{"compound": "ordered In₀.₂Al₀.₈P₀.₆As₀.₄", "space_group": "Cm, no. 8", "system": "neutral V_P defect (next to 3 Al and 1 In), 30 atoms/cell", "method": "DFT (PBE)", "remark": "doubtful", "net magnetic moment of the simulation cell (spin only) [μB]": 0.334, "maximum local spin moment [μB]": 0.023}
{"compound": "half-Heusler ScPdSb", "system": "Ti_Sc defect, 1 out of 8", "method": "r²SCAN+D3(BJ)-ATM", "remark": "doubtful", "net magnetic moment of the simulation cell (spin only) [μB]": 0.333, "maximum local spin moment [μB]": 0.320}
{"compound": "LiCa₃MgB₃N₆", "space_group": "R3̄m, no. 166", "system": "O_N defect, 1 out of 12", "method": "mBJ", "net magnetic moment of the simulation cell (spin only) [μB]": 1, "maximum local spin moment [μB]": 0.194}
{"compound": "ordered Cd₀.₂Mg₀.₈O", "space_group": "I4̄m2, no. 119", "system": "N_O defect (site 3 of 3), x_N = 20%", "method": "r2SCAN meta-GGA", "net magnetic moment of the simulation cell (spin only) [μB]": 1, "maximum local spin moment [μB]": 0.700}
{"compound": "Mg₃Cd₃SeTe₅", "space_group": "P3m1, no. 156", "system": "In_Cd defect (site 2 of 3), x_In = 11.1%", "method": "r2SCAN meta-GGA", "remark": "doubtful", "net magnetic moment of the simulation cell (spin only) [μB]": 0.344, "maximum local spin moment [μB]": 0.078}
{"compound": "Ge₅Si", "space_group": "P6₃mc, no. 186", "system": "neutral V_Ge defect (site 1 of 5), 36 atoms/cell", "method": "r2SCAN meta-GGA", "remark": "doubtful: the moment doesn't fit the electron count, so bands are partly filled on this k-mesh", "net magnetic moment of the simulation cell (spin only) [μB]": 0.629, "maximum local spin moment [μB]": 0.148}
{"compound": "Bi₂Te₂Se", "system": "neutral Bi_Te defect in a sheet, 35 atoms/cell", "method": "revPBE", "remark": "doubtful: the moment doesn't fit the electron count, so bands are partly filled on this k-mesh", "net magnetic moment of the simulation cell (spin only) [μB]": 0.833, "maximum local spin moment [μB]": 0.192}
{"compound": "A-type scandium oxide", "system": "N_O defect (6-fold site), x_N = 5.56%", "method": "DFT (PBEsol)", "net magnetic moment of the simulation cell (spin only) [μB]": 1, "maximum local spin moment [μB]": 0.607}
{"compound": "zirconium germanate (ZrGeO₄)", "space_group": "P4/nbm, no. 125", "system": "neutral Fᵢ defect, 24 atoms/cell", "method": "r2SCAN meta-GGA", "net magnetic moment of the simulation cell (spin only) [μB]": 0.997, "maximum local spin moment [μB]": 0.067}
{"compound": "ordered HfGe₀.₅Si₀.₅O₄", "space_group": "I4̄m2, no. 119", "system": "N_O defect (next to 1 Si), x_N = 12.5%", "method": "r2SCAN meta-GGA", "net magnetic moment of the simulation cell (spin only) [μB]": 1, "maximum local spin moment [μB]": 0.572}
{"compound": "K₉Te₃H₂F", "space_group": "P3̄m1, no. 164", "system": "Cl_Te defect (site 2 of 2), 1 out of 6", "method": "DFT (PBEsol)", "net magnetic moment of the simulation cell (spin only) [μB]": 1, "maximum local spin moment [μB]": 0.021}
{"compound": "θ-Al2O3", "space_group": "C2/m", "system": "N substituting for O (site 2 of 3), 1 in 18", "method": "PBE+D3", "net magnetic moment of the simulation cell (spin only) [μB]": 1, "maximum local spin moment [μB]": 0.886}
{"compound": "Ga6P5As", "space_group": "Cm", "system": "neutral Ga vacancy (site 3 of 6), 36-atom cell", "method": "DFT (PBEsol)", "remark": "doubtful: the moment doesn't fit the electron count, so bands are partly filled on this k-mesh", "net magnetic moment of the simulation cell (spin only) [μB]": 0.509, "maximum local spin moment [μB]": 0.051}
{"compound": "InAlO3", "space_group": "R3m", "system": "N substituting for O (site 1 of 3), 16.7% N", "method": "LDA (VWN)", "net magnetic moment of the simulation cell (spin only) [μB]": 1, "maximum local spin moment [μB]": 0.640}
{"compound": "cadmium chromium sulfide thiospinel", "system": "Co_Cr defect, x_Co = 25%", "method": "PBE+U", "net magnetic moment of the simulation cell (spin only) [μB]": 9, "maximum local spin moment [μB]": 3.092}
{"compound": "zinc indium aluminum oxide (ZnInAlO₄)", "space_group": "R3m, no. 160", "system": "neutral V_Al defect, 49 atoms/cell", "method": "DFT (PBE)", "net magnetic moment of the simulation cell (spin only) [μB]": 3, "maximum local spin moment [μB]": 0.322}
{"compound": "B20 cobalt monosilicide", "system": "Fe_Co defect, 1 out of 16", "method": "DFT (PBEsol)", "remark": "doubtful", "net magnetic moment of the simulation cell (spin only) [μB]": 0.000, "maximum local spin moment [μB]": 0.002}
{"compound": "ordered MgSi₀.₅Ge₀.₅O₃", "space_group": "Cm, no. 8", "system": "neutral V_Mg defect (6-fold site), 30 atoms/cell", "method": "revTPSS", "net magnetic moment of the simulation cell (spin only) [μB]": 2, "maximum local spin moment [μB]": 0.462}
{"compound": "carbon (C)", "system": "B_C defect in a sheet, in-plane ε_xx = ε_yy = +3.2%, 1/32 substitution", "method": "DFT (PBEsol)", "remark": "doubtful", "net magnetic moment of the simulation cell (spin only) [μB]": 0.500, "maximum local spin moment [μB]": 0.016}
{"compound": "Zn5S4Se", "space_group": "R3m", "system": "Ga substituting for Zn (site 4 of 5), 1 in 20", "method": "DFT (PBEsol)", "remark": "doubtful: the moment doesn't fit the electron count, so bands are partly filled on this k-mesh", "net magnetic moment of the simulation cell (spin only) [μB]": 0.556, "maximum local spin moment [μB]": 0.135}
{"compound": "zinc-blende aluminum phosphide", "system": "neutral V_P defect, 54 atoms/cell", "method": "DFT (PBE)", "remark": "doubtful: the moment doesn't fit the electron count, so bands are partly filled on this k-mesh", "net magnetic moment of the simulation cell (spin only) [μB]": 0.747, "maximum local spin moment [μB]": 0.031}
{"compound": "B3 magnesium selenide", "system": "Al_Mg defect, x_Al = 12.5%", "method": "r²SCAN+D3(BJ)", "remark": "doubtful", "net magnetic moment of the simulation cell (spin only) [μB]": 0.000, "maximum local spin moment [μB]": 0.000}
{"compound": "ordered Mg₀.₅Cd₀.₅SnO₃", "space_group": "R3, no. 146", "system": "In_Sn defect (site 1 of 2), 1 out of 8", "method": "DFT (PBE)", "net magnetic moment of the simulation cell (spin only) [μB]": 1, "maximum local spin moment [μB]": 0.092}
{"compound": "ordered ScGa₀.₅Al₀.₅O₃", "space_group": "Cm, no. 8", "system": "Mg_Sc defect (4-fold site), x_Mg = 12.5%", "method": "DFT (PBEsol)", "net magnetic moment of the simulation cell (spin only) [μB]": 1, "maximum local spin moment [μB]": 0.227}